DFT results

fcc Ir, Σ5 (310)[001] symmetric tilt GB, laterally clamped tension normal to the boundary at 0 K, bicrystal with 44 sites, least width 3.9 Å, boundary spacing 14 Å, 450 eV energy cutoff, clean bicrystal length as gauge length, tension counted positive
functional: RPBE
remark: not fully relaxed
σ_n at ε = 9.75%: 15.4 GPa
σ_n at ε = 10.5%: 14.7 GPa
σ_n at ε = 12%: 16.2 GPa
σ_n at ε = 15%: 17.5 GPa
σ_n at ε = 18%: 17.4 GPa

Σ99 (771)[1-10] symmetric tilt grain boundary in fcc Cu, laterally clamped tension normal to the boundary at 0 K, bicrystal with 66 sites, least width 2.5 Å, boundary spacing 12 Å, 450 eV energy cutoff, clean bicrystal length as gauge length, tension counted positive
functional: DFT (r2SCAN)
remark: a lower structure of the boundary exists; not fully relaxed; a rearranged structure's, as it has already given way in part
σ_n at ε = 21%: 14.0 GPa
σ_n at ε = 24%: 13.9 GPa
σ_n at ε = 27%: 13.0 GPa